Simulation summary

## Al(CH$_{3}$) on Al/Ir-terminated IrAl(110)
rev-vdW-DF2 results
net Bader charge of the adsorbate: 1.24 e
ΔΦ upon adsorption (1 adsorbate per 1.02 nm²): -0.35 eV
top harmonic vibrational frequency of the adsorbed species: 3021 cm⁻¹

## short-circuited capacitor of tetragonal P4mm BaTiO$_{3}$(001) with O-terminated RuO$_{2}$(110) electrodes, 11 cation planes thick, ending in TiO2, rutile RuO2 strained to fit the film, abrupt single-domain model, at the interface that the polarization points toward
r²SCAN+rVV10 results
remark: not checked against measurements
out-of-plane separation Δz between the film's outermost cations and the electrode's terminating plane: 1.63 angstrom
vertical buckling in the electrode's terminating layer at the interface: 0.06 angstrom
Bader charge summed over the near half of the electrode, per interface area: -1.01 e/nm²
mean Bader charge on the outermost oxygen atoms of the film: -1.13 e
furthest extent of the film's oxygen beyond its last cation layer towards the electrode: 0.73 angstrom

## amorphous In-Ga-Zn-O (In:Ga:Zn = 5:1:6), O atom (bonded to 1 In and 3 Zn; to 3 Zn without the defect; 3.54 Å from the defect) at an O vacancy holding one H (charge +1; as H on metal; the missing O was bonded to 2 In and 2 Zn; nearest metals Zn at 2.0 Å, In at 2.2 Å, Zn at 2.2 Å, In at 2.3 Å and Ga at 3.7 Å)
HSE06 on r²SCAN geometries results
remark: such values missed their lab check; a learned potential made the glass
C_Q(¹⁷O): -2.24 MHz

## dimerized Ge(100)-(2×1) with each dimer atom's dangling bond saturated by one H, ordered monolayer of the alkyne C8H6 (Ge-H* + R-C≡CH → Ge-CH=CHR*, R = phenyl), areal density 3.13 nm⁻², 2-molecule supercell
r²SCAN+rVV10 on rev-vdW-DF2 geometries results
remark: not checked against measurements
monolayer formation energy per molecule from the uncoated substrate and the vapor (negative values favorable): -2.40 eV

## fragmentation of an isolated ReO$_{3}$(NH$_{2}$) molecule into ReO$_{3}$⁻ and NH$_{2}$ upon electron attachment
PBE0-D3(BJ)//ωB97X-D3(BJ) results
remark: not checked against measurements
minimum energy thermochemically required for the reaction at 0 K: 0.63 eV

## SiMe3(NMe2) adsorbed on bare β-Si3N4(0001), coverage 0.67 per nm², intact
RPA+rSE@PBEsol//r²SCAN+rVV10 results
remark: not checked against measurements; the surface is metastable, as it has a lower form; at best metastable, as a reacted form is lower in r2SCAN+rVV10
adsorption energy, negative when adsorption is favourable: -2.42 eV

## gaseous FeBr2(CO)4, name: dibromotetracarbonyliron
r²SCAN-D4//ωB97X-D3(BJ) results
quintet energy relative to the singlet without ZPE or thermal corrections: 1.82 eV

## Mo$_{2}$N (dimolybdenum nitride) (space group #141), nickel diffusing by the vacancy mechanism, substitutional on the Mo site, paired with a Mo vacancy, chemical potentials limited by the elemental phases or spontaneous vacancy formation, competing compounds neglected
optB86b-vdW on r²SCAN geometries results
remark: the same calculation in r2SCAN missed its lab check; the host's order may not be its lowest; the perfect host can distort, which makes this less sure; may not be converged with the cell's size; a lower path may be missing; diffusion in real samples may be far faster
activation energy of diffusion with equilibrium vacancies, Mo-rich: 3.00 eV
activation energy of diffusion with equilibrium vacancies, N-rich: 2.75 eV

## nitrogen diffusion from below toward the Mo(111) surface, from the preferred subsurface site in the top 2.15 Å to the preferred adsorption site, at 1.9 N atoms per nm²
RPBE + harmonic transition-state theory on rescaled rev-vdW-DF2 geometries and vibrations results
log10 of the rate coefficient in 1/s at 200 °C: -1.1
log10 of the rate coefficient in 1/s at 300 °C: 1.3
log10 of the rate coefficient in 1/s at 400 °C: 3.1

## gaseous Si(SiH3)⁻, triplet, anion of: (silyl)silicon
ωB97X-D3(BJ) results
zero-point energy correction: 0.643 eV
lowest harmonic vibrational wavenumber: 415 cm⁻¹
maximum harmonic wavenumber ν̃_max: 2080 cm⁻¹

## amorphous SiO2 with 4.1 OH per nm², reaction Mo(CO)6 → Mo(CO)5* + CO at a full inhibitor layer of 1,3-dimethylimidazol-2-ylidene (bound by IMe + H* → C5H9N2*; 0.7 per nm²), 1.45 nm² cell
r²SCAN+rVV10 results
remark: an unconfirmed saddle; one patch of a glass that a learned potential made; the slab has a lower form
Bader net atomic charge of the reacting O at the saddle point: -1.56 e
Bader net atomic charge of the reacting Mo at the saddle point: 1.50 e
Bader net atomic charge of the reacting C at the saddle point: 1.11 e

## a-WO$_{3}$ with 4.1 OH/nm² (W native oxide model), reaction Mo(CO)6 → Mo(CO)5* + CO, 1.46 nm² periodic slab, gas held at 10 Pa
transition-state theory on optB88-vdW//r²SCAN+rVV10 results
remark: not checked against measurements; one patch of a glass that a learned potential made
base-10 logarithm of the product desorption rate constant in s⁻¹ at 250 °C: 12.9

## TiSi2 (space group Fddd), free-standing 0.64 nm thick (001) film, with a the shortest axis and c the longest, 3 atomic layers, with 5.1 Cl atoms/nm² adsorbed in an ordered layer on the top face
r²SCAN results
density of states at the Fermi energy per conductor atom: 0.720 states/(eV atom)

## the gas-phase reaction P(OEt)3 → P(OH)(OEt)2 + C2H4
ωB97M-V//PBE0-D3(BJ) results
remark: not checked against measurements
one-step enthalpic barrier at 298 K: 248.3 kJ/mol
single-step barrier height in Gibbs free energy at 298 K and 1 bar: 249 kJ/mol
single-step barrier height in Gibbs free energy at 500 K and 1 bar: 249 kJ/mol
single-step barrier height in Gibbs free energy at 700 K and 1 bar: 248 kJ/mol

## 4H-silicon carbide, silicon antisite on the carbon site neighboring a magnesium atom occupying a silicon lattice site (Si$_{\mathrm{C}}$–Mg$_{\mathrm{Si}}$), 4H polytype, charge 0, C3v symmetry, local vibrational mode: the highest of 2, mostly of atoms other than the defect's Mg, 2-fold degenerate, in a phonon gap
r²SCAN results
mode KE fraction on one C (2.24 Å from defect Mg): 0.67
mode KE fraction on one Si (2.54 Å from defect Mg): 0.04
kinetic energy fraction of the mode localized on the larger contributor of the 2 Si neighbors at 2.53 Å from the defect Mg: 0.04
lower of the kinetic energy distribution (KED) fractions for the 2 silicon atoms 2.53 Å from the defect's magnesium: 0.04

## gas-phase reaction GaH2(NiPr2) → GaH + HNiPr2
ωB97M-V//PBE0-D3(BJ) results
remark: not checked against measurements
one-step enthalpic barrier at 298 K: 246.8 kJ/mol
single-step barrier height in Gibbs free energy at 298 K and 1 bar: 245 kJ/mol
single-step barrier height in Gibbs free energy at 500 K and 1 bar: 245 kJ/mol
single-step barrier height in Gibbs free energy at 700 K and 1 bar: 245 kJ/mol

## Ag at the coincidence interface of Cu(111) with C-terminated 3C-SiC(-1-1-1), one solute atom per 0.72 nm², matched at 13:9 surface cells, rotated by 13.9°, SiC strained by -1.4% and -1.4%
RPBE results
remark: the same calculation in r2SCAN missed its lab check; an idealized interface, with no sites tried inside the SiC
Rice-Wang change in cleavage work per impurity atom (negative when embrittling), impurity left on the Cu side of the cleaved interface: -0.42 eV

## wurtzite ZnO with Li on 25% of the cation sites and B on 25% of the cation sites, stress-free, one quasi-random Zn24Li12B12O48 cell
r²SCAN+rVV10 results
mean in-plane Born effective charge of Zn (plane normal to c): 2.00 e
mean Born dynamical charge of Zn along [0001] or [001] (c axis): 2.09 e
mean in-plane Born effective charge of Li (plane normal to c): 1.05 e
mean Born dynamical charge of Li along [0001] or [001] (c axis): 1.07 e
mean in-plane Born effective charge of B (plane normal to c): 2.37 e
mean Born dynamical charge of B along [0001] or [001] (c axis): 2.19 e

## one Ru atom on free-standing monolayer GaS with one S vacancy in the upper face
RPBE on r²SCAN+rVV10 geometries results
remark: the same calculation in r2SCAN+rVV10 missed its lab check; the highest hop lies on one face, not in the crossing
transition-state energy for penetration relative to the free atom: -1.19 eV
relative energy of the pass-through transition state (zero: adatom on pristine sheet): -0.01 eV

## WHCl$_{5}$ on W(110)
rev-vdW-DF2 results
remark: a pose with a barely broken bond is lower; some starts fell apart, so it may be short-lived
shortest bond between an W atom of the adsorbate and an W atom of the surface: 2.59 angstrom
shortest Cl–W bond length between adsorbate and surface: 2.55 angstrom
shortest H–W bond length between adsorbate and surface: 1.87 angstrom
longest W–Cl bond in the adsorbed species: 2.67 angstrom
tungsten–hydrogen bond length in the adsorbate: 1.84 angstrom

## WSi$_{2}$ (tungsten disilicide) (space group #139), (213) surface plane, axes: 3.2 × 3.2 × 7.9 Å
rev-vdW-DF2 results
remark: not checked against measurements
surface formation energy: 2.7 J m⁻²

## dysprosium-doped wurtzite GaN (25% of cation sites), σ = 0, monodomain, single SQS configuration, Ga$_{36}$Dy$_{12}$N$_{48}$
GGA-PBEsol results
remark: not checked against measurements
elastic constant C$_{11}$: 249 GPa
elastic constant C$_{12}$: 124 GPa
elastic constant C$_{13}$: 112 GPa
elastic constant C$_{33}$: 238 GPa
elastic constant C$_{44}$: 66 GPa

## aqueous cleavage of the Si-N bond of Si(OPO(OH)2)(OH)2-NHSiH3 (a cluster model of nitride in phosphoric acid) by F⁻, microsolvated by 3 extra waters, 1 mol/L etchant, associative route
ωB97M-V/SMD//B3LYP-D4 results
remark: this method missed its lab check; the change with temperature is unreliable; ωB97M-V's Si-N barriers are far below those from measured etch rates
ΔG‡ at 80 °C (maximum rise in G from the reactants or any prior minimum): 39.0 kJ/mol
log₁₀(k$_{TST}$/s⁻¹) per bond (80 °C, [etchant] = 1 M): 7.1

## native oxide of Co metal (wurtzite CoO(0001) model, 5.7 bridging OH groups per nm²), reaction OH* + aniline → NHPh* + H2O, supercell area of 1.40 nm²
rev-vdW-DF2//r²SCAN+rVV10 results
remark: r2SCAN+rVV10 missed its lab check on barriers; this method nearly closes the oxide's gap
E$_{TS}$ − E(separated reactants): -0.73 eV